DFT results

ωB97X-D3(BJ) gives gaseous NHBr (name: bromohydridonitrogen) a zero-point energy of 0.331 eV.
ωB97X-D3(BJ) predicts that gaseous GaMe(NHtBu) (name: (tert-butylamido)(methyl)gallium) has a zero-point energy of 4.732 eV.
ωB97X-D3(BJ) predicts that gaseous RhHCl2⁺ (quartet, rearranged, cation of: dichlorohydridorhodium) has a zero-point energy of 0.264 eV.
ωB97X-D3(BJ) gives gaseous GaBr3(NCMe) (name: (acetonitrile)tribromogallium) a zero-point energy of 1.369 eV.
ωB97X-D3(BJ) predicts that gaseous Ta(NtBu)(OH)3⁻ (doublet, anion of: (tert-butylimido)trihydroxotantalum) (remark: the ion is at best metastable) has a zero-point energy of 4.483 eV.
ωB97X-D3(BJ) gives gaseous MgCl(NHMe)⁻ (doublet, anion of: chloro(methylamido)magnesium) a zero-point energy of 1.459 eV, a lowest vibrational frequency in the harmonic approximation of 79 cm⁻¹ and a harmonic wavenumber of the highest-frequency mode of 3568 cm⁻¹.
ωB97X-D3(BJ) predicts that gaseous BF (name: boron monofluoride) has a zero-point energy of 0.087 eV and a vibrational constant ωe of 1410 cm⁻¹.
ωB97X-D3(BJ) predicts that gaseous Cu(OEt)⁻ (doublet, anion of: ethoxocopper) has a zero-point energy of 1.856 eV.
ωB97X-D3(BJ) gives gaseous Ge(OMe)⁻ (triplet, anion of: methoxogermanium) a zero-point energy of 1.096 eV, a lowest vibrational frequency in the harmonic approximation of 110 cm⁻¹ and a harmonic wavenumber of the highest-frequency mode of 2989 cm⁻¹.
ωB97X-D3(BJ) gives gaseous ZrCl2⁺ (doublet, cation of: zirconium dichloride) a zero-point energy of 0.064 eV.
ωB97X-D3(BJ) predicts that gaseous AlH2(OtBu)⁻ (doublet, anion of: (tert-butoxo)dihydridoaluminium) (remark: the ion is at best metastable) has a zero-point energy of 3.750 eV.
ωB97X-D3(BJ) predicts that gaseous InCl(NH2)2 (name: diamidochloroindium) has a zero-point energy of 1.398 eV, a lowest vibrational frequency in the harmonic approximation of 104 cm⁻¹ and a harmonic wavenumber of the highest-frequency mode of 3692 cm⁻¹.
ωB97X-D3(BJ) predicts that gaseous IrI4⁻ (triplet, anion of: iridium tetraiodide) (remark: a ground state's spin is unsure) has a zero-point energy of 0.068 eV, a lowest vibrational frequency in the harmonic approximation of 23 cm⁻¹ and a harmonic wavenumber of the highest-frequency mode of 224 cm⁻¹.
ωB97X-D3(BJ) gives gaseous Mo(PhEt)⁻ (doublet, anion of: (ethylbenzene)molybdenum) a zero-point energy of 4.279 eV.
ωB97X-D3(BJ) predicts that gaseous WOCl4(PMe3)⁻ (doublet, anion of: tetrachlorooxo(trimethylphosphine)tungsten) has a zero-point energy of 3.376 eV.
ωB97X-D3(BJ) gives gaseous TaCl4(NMe2)⁺ (doublet, cation of: tetrachloro(dimethylamido)tantalum) a zero-point energy of 2.354 eV.
ωB97X-D3(BJ) gives gaseous Mg(NMe2)⁻ (singlet, anion of: (dimethylamido)magnesium) a zero-point energy of 2.165 eV.
ωB97X-D3(BJ) gives gaseous AuCl(C2H4) (name: chloro(ethylene)gold) a zero-point energy of 1.518 eV, a lowest vibrational frequency in the harmonic approximation of 97 cm⁻¹ and a harmonic wavenumber of the highest-frequency mode of 3265 cm⁻¹.
ωB97X-D3(BJ) gives gaseous hfac (name: the neutral radical of the hexafluoroacetylacetonato ligand) a zero-point energy of 1.749 eV.
ωB97X-D3(BJ) gives gaseous Hf(CH2Ph)Cl3⁺ (doublet, rearranged, cation of: (benzyl)trichlorohafnium) a zero-point energy of 3.326 eV.
ωB97X-D3(BJ) predicts that gaseous LaEtCl2⁺ (doublet, cation of: dichloro(ethyl)lanthanum) has a zero-point energy of 1.740 eV.
ωB97X-D3(BJ) predicts that gaseous Al(EtCp)Me⁺ (singlet, cation of: (ethylcyclopentadienyl)(methyl)aluminium) has a zero-point energy of 4.863 eV.
ωB97X-D3(BJ) gives gaseous SnHMe⁺ (doublet, rearranged, cation of: hydrido(methyl)tin) a zero-point energy of 1.239 eV, a lowest vibrational frequency in the harmonic approximation of 137 cm⁻¹ and a harmonic wavenumber of the highest-frequency mode of 3190 cm⁻¹.
ωB97X-D3(BJ) gives gaseous PhNO2⁺ (doublet, cation of: nitrobenzene) a zero-point energy of 2.746 eV.
ωB97X-D3(BJ) gives gaseous GaMe2(NMe2)⁺ (doublet, cation of: (dimethylamido)dimethylgallium) a zero-point energy of 4.173 eV.
ωB97X-D3(BJ) gives gaseous OBr2⁺ (doublet, cation of: oxygen dibromide) a zero-point energy of 0.088 eV.
ωB97X-D3(BJ) predicts that gaseous Ru(EtCp)Me⁺ (doublet, cation of: (ethylcyclopentadienyl)(methyl)ruthenium) has a zero-point energy of 4.827 eV.
ωB97X-D3(BJ) gives gaseous triazole⁺ (doublet, cation of: 1,2,4-triazole) a zero-point energy of 1.595 eV, a lowest vibrational frequency in the harmonic approximation of 512 cm⁻¹ and a harmonic wavenumber of the highest-frequency mode of 3545 cm⁻¹.
ωB97X-D3(BJ) gives gaseous PbF4 (name: lead tetrafluoride) a zero-point energy of 0.192 eV, a lowest vibrational frequency in the harmonic approximation of 108 cm⁻¹ and a harmonic wavenumber of the highest-frequency mode of 614 cm⁻¹.
ωB97X-D3(BJ) predicts that gaseous AlH(OiPr)⁺ (singlet, cation of: hydrido(isopropoxo)aluminium) has a zero-point energy of 2.883 eV.
ωB97X-D3(BJ) predicts that gaseous Rh(Me-amd)(C2H4)2⁺ (doublet, cation of: (N,N'-dimethylacetamidinato)bis(ethylene)rhodium) has a zero-point energy of 6.590 eV.
ωB97X-D3(BJ) predicts that gaseous Nb(SiH3)Cl4⁺ (doublet, rearranged, cation of: tetrachloro(silyl)niobium) has a zero-point energy of 0.868 eV.